First-principles data

Calculations on ordered CdTe₀.₅S₀.₅Se₂ (C2/m) (2/2 superlattice) with HSE06 (remark: doubtful: the k-mesh, or the interpolation on it, may be too coarse) yield a density of states within about 0.4 eV of the Fermi level of 0.069 states/eV per atom. Calculations on C15 yttrium dialuminide with MS1 yield a density of states within about 0.4 eV of the Fermi level of 0.498 states/eV per atom.